Calculations on C₁₆H₁₂F₁₆I₂N₂ in #2 with r²SCAN+rVV10 yield an electrons per atom (filled shells, I 5p) of 4.9, a band centre from the valence band top (filled shells, I 5p) of -0.39 eV, an electrons per atom (filled shells, F 2p) of 5.2 and a band centre from the valence band top (filled shells, F 2p) of -5.54 eV.